{"formula": "Ag2Li10O7", "sg": "I-4m2", "xc": "r²SCAN", "ΔHf [eV atom⁻¹]": -1.58}
{"formula": "FeVBC", "sg": "Cmcm", "xc": "r²SCAN", "ρ_calc [g/cc]": 6.36, "atomisation energy per atom [eV atom⁻¹]": 6.19, "density of states at the Fermi level [per eV per atom]": 0.363}
{"formula": "Ga8B9N9Se8", "sg": "R-3m", "xc": "r2SCAN+rVV10", "ρ_calc [g/cc]": 4.19, "energy above the lowest-energy combination of other phases [meV atom⁻¹]": 4, "atomisation energy per atom [eV atom⁻¹]": 5.35, "density of states at the Fermi level [per eV per atom]": 0.00}
{"formula": "CaMgTl2", "sg": "Fm-3m", "xc": "r²SCAN", "net magnetic moment μ [Bohr magnetons per atom]": 0.00}